Computed values

Crystal & Symmetry & Case & Functional & Remark & Result \\
\hline
beta-brass (CuZn) & Pm-3m & (110) surface, 12.5 Å film & DFT-PBEsol & doubtful & N(E) within ~0.2 eV of E_F 0.333 states/eV per atom \\
fluorite-type NiSi2 & - & (110) slab, 5.8 Å film & DFT-PBE & - & N(E) within ~0.2 eV of E_F 0.496 states/eV per atom \\
TaTiSi2 & P-6m2, no. 187 & (11-20) slab, 8.7 Å film & MS2 & - & N(E) within ~0.2 eV of E_F 0.624 states/eV per atom \\
WO2 & - & (110) film, about 10 Å thick, with S for the outermost O & DFT-r2SCAN & - & N(E) within ~0.2 eV of E_F 0.382 states/eV per atom \\
IrNi3 & R-3m & (11-20) surface, 5.2 Å film & DFT-PBE & - & N(E) within ~0.2 eV of E_F 2.095 states/eV per atom; spin polarisation of the electronic states near the Fermi level -53.66 %; maximum local spin moment 0.771 μ_B \\
D023 Al3Zr & I4/mmm, no. 139 & (100) slab, 6.0 Å film & DFT-PBEsol & - & N(E) within ~0.2 eV of E_F 0.686 states/eV per atom \\
Ni2YP2 & I4/mmm, no. 139 & (100) slab, 3.8 Å film & DFT-PBE & - & N(E) within ~0.2 eV of E_F 0.661 states/eV per atom \\
Pd2SrGe2 & I4/mmm, no. 139 & (100) slab, 6.6 Å film & DFT-r2SCAN & - & N(E) within ~0.2 eV of E_F 0.434 states/eV per atom \\
SnGa4Ba & P3m1, no. 156 & (11-20) slab, 7.1 Å film & DFT-r2SCAN & - & N(E) within ~0.2 eV of E_F 0.218 states/eV per atom \\
VTiSi2 & Immm, no. 71 & - & DFT-PBE & - & N(E) within ~0.2 eV of E_F 0.633 states/eV per atom; average Fermi velocity 4.132 10⁵ m/s \\
Ta2Si & I4/mcm, no. 140 & (101) slab, 9.7 Å film & DFT-r2SCAN & - & N(E) within ~0.2 eV of E_F 0.752 states/eV per atom \\
MnP & - & (100) film, about 8 Å thick & DFT-PBEsol & - & N(E) within ~0.2 eV of E_F 0.871 states/eV per atom; spin polarisation of the electronic states near the Fermi level -6.90 %; maximum local spin moment 2.064 μ_B \\